First-principles data

W5Ta (P4/mmm), +2% equibiaxial strain in (001)
functional: r²SCAN
lattice strain perpendicular to the (001) planes: -1.627 %

YFeIrSi2 (I-4m2), +2% equibiaxial strain in (001)
functional: r²SCAN
lattice strain perpendicular to the (001) planes: -1.374 %

TbCuAs2 (P4/nmm), +0.75% equibiaxial strain in (001)
functional: GGA-PBEsol
lattice strain perpendicular to the (001) planes: -0.706 %

HfTiRh6 (P4/mmm), -1.2% equibiaxial strain in (001)
functional: r²SCAN
lattice strain perpendicular to the (001) planes: 1.220 %

Nb5Te2 (I4/mmm), +2% equibiaxial strain in (001)
functional: r²SCAN+D3(BJ)
lattice strain perpendicular to the (001) planes: -1.291 %

CdSiP2 (I-42d), -1.5% biaxial strain in the (001) plane
functional: HSE
lattice strain perpendicular to the (001) planes: 1.758 %

Rh6CuNiAl4 (I4/mmm), -1.2% biaxial strain in the (001) plane
functional: GGA-PBEsol
lattice strain perpendicular to the (001) planes: 1.418 %

Lu5Se4S (I4/mmm), -1% equibiaxial strain in (001)
functional: r²SCAN
lattice strain perpendicular to the (001) planes: 0.930 %

LiNbPt2 (P4/mmm), +1% equibiaxial strain in (001)
functional: r²SCAN
lattice strain perpendicular to the (001) planes: -1.252 %

dinickel germanide (P4/nmm), +2% equibiaxial strain in (001)
functional: r²SCAN
lattice strain perpendicular to the (001) planes: -1.627 %

Ti6ZnSn (P4/mmm), +1.5% biaxial strain in the (001) plane
functional: r²SCAN
lattice strain perpendicular to the (001) planes: -1.658 %

CoGaGe (P4/nmm), -1.2% equibiaxial strain in (001)
functional: GGA-PBEsol
lattice strain perpendicular to the (001) planes: 0.671 %

MnCu4S5 (I-4), -1% equibiaxial strain in (001)
functional: GGA-PBEsol
lattice strain perpendicular to the (001) planes: 1.446 %

AuCu2GeTe4 (I-42m), +3% equibiaxial strain in (001)
functional: r²SCAN
lattice strain perpendicular to the (001) planes: -4.121 %

Sc4In3N7 (I4/mmm), +1% biaxial strain in the (001) plane
functional: r²SCAN
lattice strain perpendicular to the (001) planes: -0.779 %

Hf2Sn (I4/mmm), +3% biaxial strain in the (001) plane
functional: r²SCAN
lattice strain perpendicular to the (001) planes: -2.098 %

CoAg2Cu2 (I4/mmm), -1% equibiaxial strain in (001)
functional: GGA-PBEsol
lattice strain perpendicular to the (001) planes: 1.764 %

MnPt3Ni4 (P4/mmm), -0.5% biaxial strain in the (001) plane
functional: GGA-PBEsol
remark: not the ground state
lattice strain perpendicular to the (001) planes: 0.813 %

BaSrCo4P8 (P4/mmm), +3% biaxial strain in the (001) plane
functional: r²SCAN
lattice strain perpendicular to the (001) planes: -1.863 %

Sc5Co4Pd (P4/mmm), -3% equibiaxial strain in (001)
functional: r²SCAN
lattice strain perpendicular to the (001) planes: 2.478 %

Y4AuZn (P4/mmm), -1.2% equibiaxial strain in (001)
functional: r²SCAN
lattice strain perpendicular to the (001) planes: 1.132 %

CoAg6Al (P4/mmm), +0.75% biaxial strain in the (001) plane
functional: GGA-PBEsol
lattice strain perpendicular to the (001) planes: -1.061 %

Hf2Ir2Co2InGa (P-4m2), +1% equibiaxial strain in (001)
functional: r²SCAN
lattice strain perpendicular to the (001) planes: -0.711 %

LaYO2Te (I4mm), -0.8% equibiaxial strain in (001)
functional: HSE
lattice strain perpendicular to the (001) planes: 0.528 %

Nb3MoRu2 (P4/mmm), -1% equibiaxial strain in (001)
functional: r²SCAN
lattice strain perpendicular to the (001) planes: 0.851 %

Zr10CrW (P-1), +0.8% equibiaxial strain in (001)
functional: r²SCAN
lattice strain perpendicular to the (001) planes: -0.818 %

MnPd3Zn4 (P4/mmm), +2% biaxial strain in the (001) plane
functional: GGA-PBEsol
lattice strain perpendicular to the (001) planes: -2.431 %

manganese(II) nitride (I4/mmm), +2% equibiaxial strain in (001)
functional: GGA-PBEsol
remark: not the ground state
lattice strain perpendicular to the (001) planes: -1.295 %

AlMn (P4/mmm), +1.2% equibiaxial strain in (001)
functional: GGA-PBEsol
remark: not the ground state
lattice strain perpendicular to the (001) planes: -1.517 %

Ca3W2N6 (I4/mmm), +1% biaxial strain in the (001) plane
functional: r²SCAN
lattice strain perpendicular to the (001) planes: -0.707 %

YCr2Si2 (I4/mmm), +1% biaxial strain in the (001) plane
functional: GGA-PBEsol
lattice strain perpendicular to the (001) planes: -0.645 %

VO2 (Cmcm), +2.25% biaxial strain in the (001) plane
functional: r²SCAN
remark: doubtful: the cells may be in different spin or electronic states, so their differences needn't come from the stated change
lattice strain perpendicular to the (001) planes: -4.021 %